Task: estimate the r²SCAN result for interstitial silicon near the interface of SiO2 on Si3N4 (depth 2.4 Å in a-Si3N4 from interface 1, q = +2: 2 N, 1 O and 1 Si neighbours, q = -2: 2 N and 1 Si neighbours) (remark: one site in one model; a metastable level in HSE06; includes a wider rearrangement of the stack; the defect moves or rebonds away from this site; its depth differs with its charge; the same calculation in HSE06 missed its lab check).
Answer: transition level above valence band of amorphous Si3N4 (0/-1) 2.53 eV